Task: estimate the rev-vdW-DF2 result for gaseous SbI3 (from the crystal with space group R-3, 2 formula units per primitive cell) (remark: the crystal's bond lengths may be wrong, to judge by measurements).
Answer: dipole moment 1.53 D, smallest harmonic vibrational wavenumber ν̃_min 50 cm-1 and mean Sb–I bond distance 2.753 Å

Task: estimate the scalar-relativistic PBE0 result for a neutral He atom interacting with a neutral Si atom in vacuum (lowest electronic state found, relative to the separate atoms) (remark: not checked against measurements).
Answer: E_int at R = 0.6 Å 66.40 eV, E_int at R = 0.7 Å 39.45 eV, E_int at R = 0.8 Å 23.62 eV, E_int at R = 0.9 Å 14.29 eV, E_int at R = 1 Å 8.776 eV and E_int at R = 1.1 Å 5.497 eV

Q: What does HSE06-D3(BJ)//r²SCAN+rVV10 with a CCSD(T) cluster correction give for the etch step (*O)SiF3 + H2S(g) → *OH + SiF3(SH)(g) (H2S breaking the last Si-O back bond; once the site has reacted with 2 HF) on α-cristobalite SiO₂ cut along the (101) plane and hydroxylated to 4.9 Q³ Si–OH groups per nm² (1.63 nm² cell) (remark: r2SCAN+rVV10 missed its lab check on barriers)?
A: The Ea (from the adsorbed state) is 2.22 eV, the transition-state energy relative to the separated reactants is 1.74 eV and the reverse activation energy relative to the adsorbed products is 1.36 eV.

Task: estimate the B2GP-PLYP-D3(BJ)//ωB97X-D3(BJ) result for gaseous IrO2I2 (name: diiododioxoiridium) (remark: not checked against measurements; spin-contaminated).
Answer: ionization energy (adiabatic, cation rearranged) 8.31 eV and EA (adiabatic) 4.47 eV

Q: What does rev-vdW-DF2 on r²SCAN+rVV10 geometries give for single Ag atom on freestanding 1T-HfSe₂ monolayer with two Se vacancies at nearest sites on opposite faces (remark: the same calculation in r2SCAN+rVV10 missed its lab check; the empty opening is metastable)?
A: The binding energy at the most stable site, relative to the free atom (positive = bound) is 3.04 eV, the saddle-point energy for passing through, measured from the free-atom limit is -2.04 eV, the energy change from an adatom on the pristine sheet to the most stable site is -1.73 eV and the relative energy of the pass-through transition state (zero: adatom on pristine sheet) is -0.73 eV.

Task: estimate the transition-state theory on r²SCAN+rVV10 result for the reaction O-H* + Ru(EtCp)2 → O-Ru(EtCp)* + EtCpH (Ru(EtCp)2 = bis(ethylcyclopentadienyl)ruthenium) at a full inhibitor layer of acetylacetone (enol) (bound by Hacac + OH* → C5H7O2* + H2O; 3.3 per nm²) on amorphous HfO₂ with 6.7 OH/nm² (1.19 nm² cell, gas at 10 Pa) (remark: not checked against measurements; a surface atom is drawn up, over an unknown barrier; one patch of a glass that a learned potential made; with estimated vibrations).
Answer: Ea for desorption of the gaseous product (Arrhenius, 250 °C) 0.77 eV, log10(ν_des / s⁻¹) of the gaseous product at 250 °C 18.7 and lg(k_des/s⁻¹) for gaseous product desorption, T = 250 °C 11.3

Q: What does PBEsol ΔSCF on r²SCAN+rVV10 geometries give for a C atom (in C4H10Al; bonded to 2 H, C and Al; C-C 1.54 Å, C-Al 2.01 Å) of reacted AlEt3 (split into C4H10Al (on O) and C2H5 (on Ga)) on amorphous InGaZnO₄ with 6.9 OH groups/nm² (coverage 0.86 per nm²) (remark: its lab check passed, but had no case like this; one small patch, and a learned potential made the glass; the surface is metastable, as it has a lower form; other products may be lower)?
A: The C 1s XPS peak position on a binding-energy scale zeroed at the adsorbate-free surface's vacuum level and calibrated with one measured line is 288.37 eV.

Q: What does DFT-LDA give for the anatase polymorph of TiO₂ ((001) film clamped to the lattice of SrRuO3, space group P41212, the ideal anatase cell's axes a ≤ b) (remark: the same calculation in r2SCAN+rVV10 missed its lab check; r2SCAN+rVV10 missed a lab check of how strain shifts anatase's soft mode)?
A: The soft-mode frequency along the a axis is 182 cm-1, the polar soft-mode frequency ωSM along b is 182 cm-1, the c-axis soft-mode frequency is 117 cm-1, the ratio of the soft-mode dielectric strength to the ionic permittivity along a is 0.92, the relative weight of the soft mode in the phonon part of the permittivity (E ∥ b) is 0.92 and the relative contribution of the soft mode to the lattice dielectric constant along c is 0.33.

Task: estimate the HSE06 hybrid DFT result for a nearest-neighbor V_O–V_Al pair in theta-aluminium oxide (charge -2, spin 1/2, on the Al site with 4 O at a mean 1.77 Å and the O site with 3 Al at a mean 1.83 Å, about Cs symmetry, nucleus: O with 4 Al at 1.81 to 2.02 Å, 1.99 Å from the atom with the most spin).
Answer: isotropic part of the ¹⁷O hyperfine tensor -92.0 MHz, ¹⁷O axial hyperfine parameter b with A∥ = a + 2b -7.97 MHz, ¹⁷O nuclear quadrupole coupling e²Qq/h -1.32 MHz, η_EFG 0.21, atomic spin population (Voronoi partitioning) 0.067 electrons and site-projected net spin of s character (PAW sphere) 0.010 electrons

Q: What does transition-state theory on rev-vdW-DF2//r²SCAN+rVV10 give for the etch step (*N)2(*NH)Si(NH2) + HF(g) → (*N)(*NH)SiF(NH2) + *NH (HF breaking the Si-N back bond (to *N), with a neighbouring group of the surface as the proton's relay) on β-Si₃N₄ (0001) slab with 6.0 surface NH₂ and 6.0 surface NH per square nanometer (1.50 nm² cell) (remark: r2SCAN+rVV10 missed its lab check on barriers)?
A: The log10 r (r in s⁻¹ per free site) from the gas phase at 1 Torr, 250 °C is -9.8, the log10 r (r in s⁻¹ per free site) from the gas phase at 1 Torr, 600 °C is -5.0, the log10 of the rate constant (s⁻¹) from the adsorbed state at 25 °C is -20.3, the log10 of the rate constant (s⁻¹) from the adsorbed state at 250 °C is -6.3 and the log10 of the rate constant (s⁻¹) from the adsorbed state at 600 °C is 1.2.

Q: What does PBE0-D3(BJ)//ωB97X-D3(BJ) give for the vapor-phase ligand metathesis of InCl₃ with Al(CH₃)₃ giving In(CH₃)Cl₂ and Al(CH₃)₂Cl (remark: not checked against measurements)?
A: The reaction enthalpy ΔHr (298 K) is -72.4 kJ mol⁻¹.

Task: estimate the r²SCAN-D4//ωB97X-D3(BJ) result for I⁺ fragment ion production via e⁻ + MnI(CO)₄ → Mn(CO)₄ + I⁺ + 2e⁻ in the gas phase (remark: not checked against measurements; includes a large, rough spin-orbit shift; a ground state's spin is unsure).
Answer: reaction threshold energy from thermochemistry at 0 K 13.17 eV

Q: What does ωB97M-V//ωB97X-D3(BJ) give for the dissociation of SbFCl⁻ into SbCl⁻ and F in the gas phase (remark: not checked against measurements; a ground state's spin is unsure)?
A: The dissociation energy D_0 is 4.45 eV.

Task: estimate the r²SCAN (VASP) result for rock-salt titanium mononitride (remark: not checked against measurements).
Answer: ρ₀ × λ, isotropic constant electron mean free path 6.01 ×10⁻¹⁶ Ω m²

Q: What does HSE06 on r²SCAN geometries give for an O atom (bonded to 2 Ga and 1 Zn; 2.66 Å from the defect) at an O vacancy (charge 0; the missing O was bonded to 2 Ga and 1 Zn; nearest metals Ga at 1.3 Å, Ga at 1.3 Å, Zn at 3.0 Å, Zn at 3.0 Å and Zn at 3.5 Å) in In-Ga-Zn oxide (amorphous, 1:3:6 metal atomic ratio) (remark: such values missed their lab check; a learned potential made the glass; includes a lasting rearrangement of the glass)?
A: The nuclear quadrupole coupling constant C_Q of ¹⁷O is 5.61 MHz.

Task: estimate the ωB97X-D3(BJ) result for gaseous Hf(NMe2)(OEt)⁻ (doublet, anion of: (dimethylamido)(ethoxo)hafnium) (remark: more diffuse functions might bind the anion more).
Answer: zero-point vibrational energy 4.076 eV